According to HSE06 on r²SCAN geometries, ZnO:Zr (P63mc, [Zr] = 1.2×10²¹ cm⁻³, 2.78% of Zn sites) (periodic array of neutral dopants, at the undoped r2SCAN lattice, no spin-orbit coupling) (remark: not checked against measurements) has a free-electron density normalized to the dopant density (n/N_dop) of 2 and a calculated E_g (undoped host) of 2.514 eV. At the ωB97M-V//ωB97X-D3(BJ) level, the gas-phase dissociation Cu(acac)(CNMe) → Cu(CNMe) + acac (CNMe: methyl isocyanide, acac: acetylacetonato) (remark: not checked against measurements) shows a D_0 of 4.42 eV. According to ωB97M-V//r²SCAN+rVV10, the reaction HfH2* + 2 Cl* → Hf vacancy + HfH2Cl2(g) at a top Hf atom (originally bonded to 4 O and 3 Cl) on Cl-terminated (-111) surface of monoclinic HfO2 with 9.2 Cl atoms per nm² (1.31 nm² cell) (remark: not checked against measurements; includes the strain of a crowded layer; may include a rearrangement of the surface) has an energy cost of releasing the etch product from the surface into the gas phase of 3.64 eV. According to PBEsol, diffusion of Zn along the fcc Cu Σ5 (310)[001] symmetric tilt GB (remark: the same calculation in r2SCAN missed its lab check) has an activation energy Q for diffusion parallel to [001], incl. any defect formation of 0.81 eV. According to r²SCAN-D4//ωB97X-D3(BJ), the unimolecular decomposition of CFClBr(g) to CFCl(g) and Br(g) (remark: not checked against measurements) has a D_0 of 2.18 eV. According to r²SCAN+rVV10//rev-vdW-DF2, the reaction AlH(CH3)Cl* → Al(CH3)Cl* + H* on Al/Sc-terminated Al3Sc(111) (remark: the same calculation in rev-vdW-DF2 missed its lab check; the top lies below the separated reactants or products) has an E_TS − E_IS, with the adsorbed reactant as initial state of -0.01 eV and a TS energy vs. gas-phase reactant of -1.88 eV. According to optB88-vdW//PBE0-D3(BJ), the gas-phase reaction Al(iPr-amd)(C2H5)2 → AlH(iPr-amd)(C2H5) + C2H4 (iPr-amd: N,N'-diisopropylacetamidinate) (remark: the same calculation in ωB97M-V missed its lab check) has a ΔH_r(T = 298 K) of 114.2 kJ mol⁻¹. According to rev-vdW-DF2, the reaction Al(CH3)F2* → Al(CH3)F* + F* on Al-terminated RuAl(100) (remark: this method puts whole depositions too far uphill) has a ΔE_rxn (species adsorbed separately) of 0.83 eV. According to HSE06, Pt on Si's site in beta-Si3N4 (P63/m) (charge +1, spin 1/2, about Cs symmetry, nucleus: N with 3 Si at 1.71 to 1.73 Å, 4.39 Å from the atom with the most spin) has a principal component of A(¹⁴N) with the smallest absolute value of 2.71 MHz, an intermediate-magnitude principal value of the ¹⁴N hyperfine tensor of 2.81 MHz, a ¹⁴N hyperfine A-tensor eigenvalue with the largest absolute value of 7.33 MHz and a core polarisation term of the ¹⁴N isotropic HFCC of -1.44 MHz. At the ωB97M-V//r²SCAN+rVV10 level, the ligand transfer F* + SiCl3(CH3) → Cl* + SiFCl2(CH3), which hands Cl to a top Al atom (originally bonded to 3 O and 3 F) on fluorine-passivated α-Al2O3(0001) with 15.3 fluorine atoms per nm² (1.37 nm² cell) (remark: not checked against measurements; a surface atom is also pulled from its site) shows a reaction energy to the adsorbed products, referenced to the separated reactants, excluding desorption of 1.59 eV. At the ωB97M(2)//PBE0-D3(BJ) level, the gas-phase reaction Ga(NH2)3 → Ga(NH2)2 + NH2 (remark: not checked against measurements) shows a DH_298 (bond dissociation enthalpy) of 379.3 kJ mol⁻¹. At the r²SCAN + T-matrix and Boltzmann transport level, the point defect Ru_Si in Si (elemental silicon) (neutral, 1e20 defects/cm³) (remark: this method missed its lab check) shows an average phonon-defect scattering rate at 1 THz due to force-constant changes only of 0.016 ns⁻¹, an average phonon-defect scattering rate at 1.5 THz due to force-constant changes only of 0.083 ns⁻¹, an average phonon-defect scattering rate at 2 THz due to force-constant changes only of 0.27 ns⁻¹, an average phonon-defect scattering rate at 3 THz due to force-constant changes only of 2.5 ns⁻¹, an average phonon-defect scattering rate at 4 THz due to force-constant changes only of 48 ns⁻¹ and an average phonon-defect scattering rate at 6 THz due to force-constant changes only of 59 ns⁻¹. At the r2SCAN level, the CsCl-type RuAl(110) / about 10 Å of melt-quenched TiN / CsCl-type RuAl(110) junction (the lowest in energy of 3 small samples, listed from the bottom up, close-packed rows parallel) (remark: a learned potential made the glass) shows a net QTAIM charge per unit area of the lower RuAl of -3.2 e/nm², a Q_Bader/A of the TiN of 1.6 e/nm² and a net Bader charge per unit area of the upper RuAl of 1.6 e/nm². According to ωB97X-D3(BJ), gaseous InCl(OH)2⁺ (doublet, cation of: chlorodihydroxoindium) has a distance between In and Cl of 2.209 angstrom, a shortest central atom–ligand distance d(In–O) of 1.908 angstrom, a longest In–O distance from the central atom to a ligand of 2.330 angstrom, a smallest ∠(Cl–In–O) of 105 degrees, a largest angle subtended at In by Cl and O of 169 degrees and a bond angle ∠(O–In–O) of 86 degrees. According to rev-vdW-DF2, the (0 0 1) face of orthorhombic TiSi (titanium monosilicide) (Pnma) (outer planes as cut: Ti/Si/Si/Ti at depths of 0.0/0.1/1.1/1.2 Å, axes: 6.5 × 3.6 × 5.0 Å) (remark: not checked against measurements) has a work function of 4.21 eV. According to LAK on r²SCAN geometries, an H atom (of a hydroxyl; nearest O at 1.035 and 1.50 Å; its O has Ga at 1.96 Å (which has 3 O), Zn at 1.99 Å (4 O), In at 2.30 Å (5 O)) at an O vacancy holding two H (charge +2; as one H on metal and a hydroxyl; the missing O was bonded to 2 In and 2 Ga; nearest metals Ga at 1.8 Å, Ga at 2.2 Å, In at 2.4 Å, In at 2.5 Å and Zn at 3.5 Å) in amorphous 4:2:3 indium-gallium-zinc oxide (remark: such values missed their lab check, which had only other elements; a learned potential made the glass) has a ²H NMR quadrupolar coupling parameter C_Q of 0.120 MHz and a quadrupolar asymmetry of 0.03. According to r²SCAN+rVV10, BF3 on the clean Ta-terminated (0001) surface of θ-TaN (coverage 1.12 per nm², intact) (remark: this method missed its lab check; the surface is metastable, as it has a lower form) has an adsorption energy E_ads (negative = exothermic) of -1.58 eV. According to r2SCAN, the Si vacancy on Rh-terminated Pnma Rh2Si(100) (ideal cut, lowest-energy termination) (remark: this method missed its lab check on pure metals' adatoms) has an E_m (∥ [010]) of 1.61 eV, a sum of formation and migration energies for diffusion along [010], stoichiometric composition at 300 °C of 2.22 eV, a migration energy perpendicular to [010] of 2.22 eV and an E_f + E_m, diffusion ⊥ [010], stoichiometric, 300 °C of 2.84 eV. According to r²SCAN ΔSCF on r²SCAN+rVV10 geometries, an N atom (in C6H19N3Sb; bonded to H, 2 C and Sb) of reacted Sb(NMe2)3 (turned into C6H19N3Sb (with H from the slab, on O)) on SiO2(101) (α-cristobalite, single SiOH: 4.9 nm⁻²) (coverage 0.61 per nm²) (remark: not checked against measurements; other products may be lower; less sure, as electrons probably drifted into a level that the hole pulls down) has a core-level N 1s binding-energy shift (relative to N bonded to 2 C and Sb in gaseous Sb(NMe2)3) of 2.52 eV and a final-state (screening) part of the N 1s shift (relative to N bonded to 2 C and Sb in gaseous Sb(NMe2)3) of -0.29 eV. At the ωB97M-V//PBE0-D3(BJ) level, the gas-phase reaction WF3(OH)3 → WF3(OH)2 + OH (remark: not checked against measurements) shows a DH_298 (bond dissociation enthalpy) of 349.8 kJ mol⁻¹, a ΔG_r at 298 K and 1 bar of 299 kJ mol⁻¹, a ΔG_r at 500 K and 1 bar of 265 kJ mol⁻¹ and a ΔG_r at 700 K and 1 bar of 231 kJ mol⁻¹. At the r2SCAN level, zinc blende GaN with Be on 2.08% of the cation sites and O on 2.08% of the anion sites (stress-free, one quasi-random Ga47BeN47O cell) (remark: not checked against measurements) shows an energy above the wurtzite phase of 13.8 meV per formula unit. At the transition-state theory on rev-vdW-DF2//r²SCAN+rVV10 level, the reaction Mg (adatom) + Al (top layer) → Mg (top layer) + Al (adatom) (an adatom's exchange into the top layer) on unpassivated clean AlN(10-10) surface (1.23 nm² cell) (remark: not checked against measurements) shows a log₁₀ of the first-order rate constant for crossing the barrier from an intermediate, in s⁻¹, at 1100 °C of 7.2, a log₁₀ of the first-order rate constant for crossing the barrier from an intermediate, in s⁻¹, at 1350 °C of 8.1 and a log₁₀ of the first-order rate constant for crossing the barrier from an intermediate, in s⁻¹, at 1600 °C of 8.8. According to RPBE + Boltzmann transport, LiAg2Al (Fm-3m) (remark: the same calculation in r2SCAN missed its lab check) has a phonon-limited electron mean free path at 295 K, calculated as ρλ divided by the phonon-limited resistivity of 17.1 nm and a current-weighted mean electron scattering length λ_mfp at 295 K of 17.8 nm. At the r2SCAN level, an O atom (bonded to 1 In, 1 Ga and 2 Zn; 3.02 Å from the defect) at an O vacancy holding two H (charge +2; as one H on metal and a hydroxyl; the missing O was bonded to 1 In and 3 Zn; nearest metals Zn at 1.7 Å, Zn at 2.2 Å, Zn at 2.2 Å, In at 2.5 Å and Zn at 3.0 Å) in amorphous 2:1:3 indium-gallium-zinc oxide (remark: such values missed their lab check; a learned potential made the glass) shows a nuclear quadrupole coupling constant C_Q of ¹⁷O of 4.04 MHz and a quadrupolar asymmetry of 0.88. At the r²SCAN + a Boltzmann size-effect model level, orthorhombic Au3In (Pmmn) ((011) top surface, current along [100], single crystal with fully diffuse surfaces, with the a axis shorter than b) (remark: not checked against measurements; its bulk resistivity comes from a calculation that missed its lab check) shows an electrical resistivity at T = 295 K for a square cross-section interconnect line with 5 nm width of 26.6 μΩ·cm, an electrical resistivity at T = 295 K for a square cross-section interconnect line with 10 nm width of 17.4 μΩ·cm and an electrical resistivity at T = 295 K for a square cross-section interconnect line with 20 nm width of 13.0 μΩ·cm. According to HSE06, O at the S position paired with a vacancy of S across the layer in a free-standing 2H-MoS2 monolayer (remark: a lower bound, as the guest's own compounds aren't counted; not checked against measurements) has an E^f(q = 0) at the Mo-rich limit, O chemical potential set by gaseous O2 of -1.10 eV and an E^f(q = 0) at the S-rich limit, O chemical potential set by gaseous O2 of 1.82 eV. According to r²SCAN on r²SCAN+rVV10 geometries, a Cl atom (bonded to 2 Ir of the surface) of reacted SiMeCl3 (split into CH3Cl2Si (on Ir and O) and Cl (on Ir)) on Ir(111) surface with a 1/4 ML (2×2) oxygen overlayer in fcc hollow sites (coverage 0.98 per nm²) (remark: other products may be lower) has a Bader charge on Cl in the ground state of -0.35 e, a Bader charge of Cl with the core hole (hole charge included) of 0.03 e and a Bader electrons gained by the adsorbate upon core-hole creation (overestimates the charge transfer) of 0.64. According to rev-vdW-DF2 with HSE06 band edges, W on Sn's site in alpha-SnO (P4/nmm) (with the pure elements as reservoirs) (remark: an unsure finite-size correction; not checked against measurements) has a formation energy with the Fermi level at midgap of 2.38 eV and a favoured charge state with the Fermi energy at the middle of the band gap of 2 e. At the PW6B95-D3(BJ)//ωB97X-D3(BJ) level, the reactant complex of the gas-phase oxygen transfer Co(CO)3 + N2O → CoO(CO)3 + N2 (doublet) (remark: not checked against measurements; spin-contaminated) shows a relative enthalpy at 298 K (vs. separated reactants) of -20.8 kJ mol⁻¹. At the rev-vdW-DF2 level, the reaction TiCpNCl* → TiCpN* + Cl* on N/Ti-terminated TiN(100) shows a transition-state Ti–Cl bond length for the bond being broken of 3.58 angstrom, an imaginary frequency of the transition state (magnitude, rigid slab) of 73 1/cm, a q_ads(TS), net Bader charge of -0.82 e and a ZPE correction to E_a,fwd of -0.03 eV. At the B2GP-PLYP-D3(BJ)//ωB97X-D3(BJ) level, the gas-phase dissociation OsO3F → OsO2F + O (remark: not checked against measurements) shows a D_0 of 3.82 eV. At the r2SCAN level, self-trapped holes (a peroxide at charge +2) in amorphous In-Ga oxide (In:Ga = 1:5) (on atoms within a few Å of an O site at the top of the valence band, originally bonded to Ga at 1.82 Å, Ga at 2.07 Å, In at 2.08 Å) (remark: a learned potential made the glass; not checked against measurements, and a related check on crystals missed; one site in one model; the holes would rather be in the valence band) shows an E_CBM - E(2+/0) of 2.12 eV and an E(2+/0) - E_VBM of -0.03 eV.